DFT results

Formula & Space group & Functional & Result \\
\hline
Ca2Pt2In3Sn & Cm & r2SCAN & elastic constant (C46) 0.1 GPa \\
LiBa$_{2}$Al(CN$_{2}$)$_{4}$ & P2$_{1}$2$_{1}$2$_{1}$ & r2SCAN shifted to the HSE06 gap & refractive index at long wavelengths 1.81; electronic permittivity 3.28; refractive index at 589 nm 1.84; birefringence at long wavelengths 0.154; birefringence at 589 nm 0.166; Abbe number 36 \\
C16H10F2N2 & P21/c & HSE06 & calculated band gap 3.3 eV \\
Sc$_{3}$NiPd$_{2}$ & P$\bar{3}$m1 & r2SCAN & colour CIELAB (L*) 70; colour CIELAB (a*) 6; colour CIELAB (b*) 17; colour CIELAB (C*) 18 \\
BaCaSi & P4/nmm & r2SCAN & energy of formation -0.5 eV/atom \\
UNpO$_{4}$ & R$\bar{3}$m & r2SCAN+U & sizes of spin moments (with spin-orbit coupling, U) 1.58 μB; sizes of spin moments (with spin-orbit coupling, Np) 2.59 μB; net spin moment (with spin-orbit coupling) 4.76 μB per formula unit \\
Sc$_{5}$Pt$_{4}$Au & P4/mmm & r2SCAN & shear modulus 42.1 GPa; Young's modulus 115 GPa; Poisson ratio 0.37; density 11.1 g/cm³; hydrostatic bulk modulus 143 GPa; universal anisotropy index 0.36 \\
La2Pd3CuP4 & P-4m2 & r2SCAN & interband ε2 (3 eV) 13; interband ε2 (5 eV) 7.4 \\